Calculated properties

PBE+D3(BJ) predicts that a (110)-oriented intermetallic BaMg2Tl surface (Fm-3m, no. 225) (5.4 Å thick film) (remark: doubtful: it includes the strain energy of another functional's geometry) has a surface energy of 0.5 J/m2. GGA-PBEsol predicts that a (001)-oriented rock salt titanium mononitride surface (10.5 Å thick film) has a surface energy of 1.5 J/m2. MACE-MPA-0 (machine-learned potential) predicts that a (001)-oriented surface of molybdenum germanide MoGe (P2_13, no. 198) (7.5 Å thick film) has a surface energy of 1.6 J/m2. PET-OMat-S+D3(BJ) (machine-learned potential) gives a (010)-oriented ordered Ga0.5Al0.5BN2 surface (Cm, no. 8) (7.1 Å thick film) a surface energy of 1.6 J/m2. LDA predicts that a (010)-oriented intermetallic TaWMo2 surface (Cmm2, no. 35) (6.8 Å thick film) (remark: doubtful: it includes the strain energy of another functional's geometry) has a surface energy of 3.5 J/m2. PET-OMAD-S (machine-learned potential) gives a (0001)-oriented 4H hexagonal elemental silver surface (7.0 Å thick film) a surface energy of 1.0 J/m2. When Ag (Fm-3m) is measured, the mean surface energy is 1.14 J/m² (crystal-vapour). SevenNet-0 (machine-learned potential) predicts that the (001) surface of rock-salt SrO (Fm-3m) (13.0 Å film) has a surface energy of 0.5 J/m2. r²SCAN gives a (010)-oriented intermetallic TiTaAl4 surface (Amm2, no. 38) (7.7 Å thick film) (remark: doubtful: it includes the strain energy of another functional's geometry) a surface energy of 1.9 J/m2. PBE+D3 gives a (11-20)-oriented intermetallic ZnAl surface (R-3m, no. 166) (4.3 Å thick film) (remark: doubtful: it includes the strain energy of another functional's geometry) a surface energy of 1.2 J/m2. LDA (VWN) gives a (100)-oriented epsilon-hafnium dihydride surface (I4/mmm, no. 139) (8.7 Å thick film) (remark: doubtful: it includes the strain energy of another functional's geometry) a surface energy of 2.3 J/m2. LDA gives a (11-20)-oriented surface of barium copper phosphide BaCuP (P6_3/mmc, no. 194) (4.1 Å thick film) a surface energy of 0.8 J/m2. LDA predicts that a (100)-oriented intermetallic ScCu3 surface (I4/mmm, no. 139) (5.9 Å thick film) (remark: doubtful: it includes the strain energy of another functional's geometry) has a surface energy of 1.7 J/m2. MACE-MPA-0 (machine-learned potential) predicts that a (010)-oriented surface of cadmium chromium telluride CdCrTe2 (R3m, no. 160) (6.7 Å thick film) has a surface energy of 0.2 J/m2. GGA-PBE predicts that a (100)-oriented intermetallic MnFePdNi surface (Ama2, no. 40) (8.6 Å thick film) has a surface energy of 1.5 J/m2. vdW-DF-C09 gives the (001) surface of FeB-type TiSi (Pnma) (7.5 Å film) (remark: doubtful: it includes the strain energy of another functional's geometry) a surface energy of 2.9 J/m2. BLYP gives a (010)-oriented magnesium metavanadate surface (C2/m, no. 12) (5.2 Å thick film) (remark: doubtful: it includes the strain energy of another functional's geometry) a surface energy of 0.3 J/m2. WC gives the (010) surface of Na5LiC6 (Imm2) (18.2 Å film) (remark: doubtful: it includes the strain energy of another functional's geometry) a surface energy of 0.4 J/m2. PET-OMat-S (machine-learned potential) predicts that the (001) surface of FeB-type YNi (Pnma) (5.5 Å film) has a surface energy of 1.1 J/m2. PET-OMAD-S (machine-learned potential) predicts that the (10-10) surface of B6N3AsP2 (P31m) (13.0 Å film) has a surface energy of -0.1 J/m2. PET-MAD-S 1.6 (machine-learned potential) predicts that the (11-20) surface of InScZnO4 (R3m) (3.4 Å film) has a surface energy of 1.0 J/m2. PET-OMAD-S (machine-learned potential) gives the (11-20) surface of δ-AuSn (P63/mmc) (8.7 Å film) a surface energy of 0.8 J/m2. PW91 predicts that a (110)-oriented zinc blende gallium(III) nitride surface (8.0 Å thick film) (remark: doubtful: it includes the strain energy of another functional's geometry) has a surface energy of 1.9 J/m2. WC gives a (100)-oriented surface of lithium cobalt arsenide LiCoAs (P4/nmm, no. 129) (9.4 Å thick film) (remark: doubtful: it includes the strain energy of another functional's geometry) a surface energy of 1.2 J/m2. MS2 predicts that a (110)-oriented surface of chernovite-(Y) (yttrium arsenate) (5.0 Å thick film) (remark: doubtful: it includes the strain energy of another functional's geometry) has a surface energy of 0.9 J/m2.